r2SCAN-D4//ωB97X-D3(BJ) gives the F⁻ + MoF$_4$⁺ ion-pair channel of gas-phase MoF$_5$ under electron impact (remark: not checked against measurements) a thermochemical threshold at 0 K of 10.26 eV. CCSD(T)//ωB97X-D3(BJ) predicts that the gas-phase electron-impact dissociative ionization MoClBr + e⁻ → Br⁺ + MoCl + 2e⁻ (remark: not checked against measurements) has a thermochemical threshold at 0 K of 14.99 eV.